Simulation summary

* Ba(AsF6)(BF4) (space group Pnma, No. 62): r²SCAN As 4p orbital occupancy per atom 0.9, occupied As 4p band center relative to the valence band maximum -4.77 eV, F 2p orbital occupancy per atom 5.6, occupied F 2p band center relative to the valence band maximum -1.86 eV
* HfOSe (space group P213, No. 198): r²SCAN Hf 5d orbital occupancy per atom 2.0, occupied Hf 5d band center relative to the valence band maximum -3.73 eV, O 2p orbital occupancy per atom 4.9, occupied O 2p band center relative to the valence band maximum -4.30 eV, Se 4p orbital occupancy per atom 4.6, occupied Se 4p band center relative to the valence band maximum -2.00 eV
* SrAlGe3 (space group I4mm, No. 107): r²SCAN Al 3p orbital occupancy per atom 2.2, occupied Al 3p band center relative to the Fermi level -4.26 eV, Ge 4s orbital occupancy per atom 1.5, occupied Ge 4s band center relative to the Fermi level -8.42 eV, Ge 4p orbital occupancy per atom 2.9, occupied Ge 4p band center relative to the Fermi level -3.29 eV
* cubic perovskite BaVO3: r²SCAN+U Ba 5p orbital occupancy per atom 5.9, occupied Ba 5p band center relative to the Fermi level -11.55 eV, V 3d orbital occupancy per atom 3.0, occupied V 3d band center relative to the Fermi level -3.83 eV, O 2p orbital occupancy per atom 5.0, occupied O 2p band center relative to the Fermi level -3.85 eV
* BaIn2Si3O10 (space group P21/m, No. 11): r²SCAN Ba 5p orbital occupancy per atom 5.9, occupied Ba 5p band center relative to the valence band maximum -10.05 eV, In 5s orbital occupancy per atom 0.5, occupied In 5s band center relative to the valence band maximum -5.23 eV, In 5p orbital occupancy per atom 0.7, occupied In 5p band center relative to the valence band maximum -3.53 eV
* Y2CuGe4 (space group Amm2, No. 38): r²SCAN Y 4d orbital occupancy per atom 2.2, occupied Y 4d band center relative to the Fermi level -2.70 eV, Cu 3d orbital occupancy per atom 9.7, occupied Cu 3d band center relative to the Fermi level -4.00 eV, Ge 4s orbital occupancy per atom 1.4, occupied Ge 4s band center relative to the Fermi level -8.77 eV
* Ag4Au7Zn (space group P-1, No. 2): r²SCAN Ag 4d orbital occupancy per atom 9.9, occupied Ag 4d band center relative to the Fermi level -4.53 eV, Au 5d orbital occupancy per atom 9.8, occupied Au 5d band center relative to the Fermi level -4.34 eV, Zn 3d orbital occupancy per atom 10, occupied Zn 3d band center relative to the Fermi level -7.64 eV
* Rb6AtCl5 (space group C2/m, No. 12): r²SCAN+rVV10 Rb 4p orbital occupancy per atom 6.0, occupied Rb 4p band center relative to the valence band maximum -9.21 eV, At 6p orbital occupancy per atom 5.7, occupied At 6p band center relative to the valence band maximum -0.10 eV, Cl 3p orbital occupancy per atom 5.8, occupied Cl 3p band center relative to the valence band maximum -1.26 eV
* Ca2IrZn2 (space group Immm, No. 71): r²SCAN Ir 5d orbital occupancy per atom 8.7, occupied Ir 5d band center relative to the Fermi level -2.01 eV, Zn 3d orbital occupancy per atom 10, occupied Zn 3d band center relative to the Fermi level -7.30 eV
* LaPdCuSb2 (space group P4/nmm): r²SCAN La 5d orbital occupancy per atom 2.1, occupied La 5d band center relative to the Fermi level -2.63 eV, La 4f orbital occupancy per atom 0.2, occupied La 4f band center relative to the Fermi level -1.65 eV, Pd 4d orbital occupancy per atom 9.4, occupied Pd 4d band center relative to the Fermi level -3.18 eV
* La8Ga2Al (space group Immm): r²SCAN La 5d orbital occupancy per atom 2.3, occupied La 5d band center relative to the Fermi level -1.24 eV, La 4f orbital occupancy per atom 0.1, occupied La 4f band center relative to the Fermi level -0.85 eV, Ga 4s orbital occupancy per atom 1.2, occupied Ga 4s band center relative to the Fermi level -5.93 eV
* InSnSe2 (space group I4mm, No. 107): r²SCAN+rVV10 Se 4p orbital occupancy per atom 4.5, occupied Se 4p band center relative to the Fermi level -3.62 eV